DFT results

With PET-OMat-S (machine-learned potential), we obtain for CoPtGe (F-43m) an arithmetic mean of the Voigt and Reuss shear moduli of 45.24 GPa, a VRH Young's modulus of 124.5 GPa, an elastic stiffness c11 of 252.6 GPa, an elastic stiffness c12 of 124.2 GPa, an elastic stiffness c44 of 35.69 GPa and a polycrystalline Poisson's ratio ν (Hill average) of 0.376.